DFT results

[r2SCAN+U+rVV10] RbCo2MnBr8 (space group R-3): magnetization = 0.067 T, spin polarization at E_F = -96 %
[r²SCAN] Ti12Al3Sn (space group Pmmm): magnetization = 0.56 T, spin polarization at E_F = 42 %
[r2SCAN+U] cubic perovskite PbMnO3: magnetization = 0.61 T, spin polarization at E_F = 89 %
[r2SCAN+U] Cs2Mg3NpF12 (space group R-3m): magnetization = 0.12 T
[r²SCAN] WFeRhPt (space group I-4m2): magnetization = 0.54 T, spin polarization at E_F = -21 %
[r²SCAN] HfFePd6 (space group P4/mmm): magnetization = 0.43 T, spin polarization at E_F = -16 %
[r²SCAN] CsPu2F6 (space group C2/m): magnetization = 0.60 T, spin polarization at E_F = 94 %
[r²SCAN] ScHfNb (space group P4/nmm): magnetization = 0.037 T, spin polarization at E_F = 8 %
[r²SCAN] VNi14Zn (space group P4/mmm): magnetization = 0.48 T, spin polarization at E_F = -71 %
[r2SCAN+rVV10] CePaTe4 (space group Imm2): magnetization = 0.12 T, spin polarization at E_F = 31 %
[r²SCAN] ThNi (space group Pnma): magnetization = 0.033 T, spin polarization at E_F = -9 %
[r2SCAN+U] Cu3Mn(SeO3)4 (space group P-1): magnetization = 0.098 T
[r²SCAN] ZrNi2Ir (space group P4/mmm): magnetization = 0.093 T, spin polarization at E_F = -55 %
[r²SCAN] Ba2LaIrO6 (space group Fm-3m): magnetization = 0.15 T, spin polarization at E_F = -100 %
[r²SCAN] PuF3 (space group P63/mmc): magnetization = 1.12 T
[r²SCAN] Mn3CoNi12 (space group P4/mmm): magnetization = 1.39 T, spin polarization at E_F = -57 %
[r2SCAN+U] VMoF6 (space group Fm-3m): magnetization = 0.092 T
[r2SCAN+rVV10] C10H14CoN2O10P2 (space group P21/c): magnetization = 0.092 T
[r²SCAN] Na2CrVSe4 (space group P2/m): magnetization = 0.35 T
[r²SCAN] Mn2RhGe (space group F-43m): magnetization = 0.065 T, spin polarization at E_F = -28 %
[r²SCAN] KCuAsO4 (space group I-4): magnetization = 0.10 T
[r²SCAN] Fe3PtAs4 (space group Pm): magnetization = 0.21 T, spin polarization at E_F = -6 %
[r2SCAN+U+rVV10] ZnMn3O7 (space group R-3): magnetization = 0.91 T
[r²SCAN] Eu3Gd(PO4)4 (space group Cm): magnetization = 0.96 T
[r2SCAN+rVV10] CsPuBr2Cl6 (space group P-1): magnetization = 0.11 T
[r²SCAN] TiIr3Ga2 (space group Cmmm): magnetization = 0.13 T, spin polarization at E_F = 24 %
[r2SCAN+U] KPb2NpBr8 (space group P2/m): magnetization = 0.10 T
[r²SCAN] Na5GdMo4O16 (space group I41/a): magnetization = 0.22 T
[r²SCAN] LaMnNi4 (space group Cmmm): magnetization = 0.64 T, spin polarization at E_F = -46 %
[r²SCAN] Sc2Zr (space group C2/m): magnetization = 0.096 T, spin polarization at E_F = 29 %
[r²SCAN] AgTi4Se8 (space group R-3m): magnetization = 0.031 T, spin polarization at E_F = 41 %
[r²SCAN] ZrCo3 (space group R-3m): magnetization = 0.80 T, spin polarization at E_F = -46 %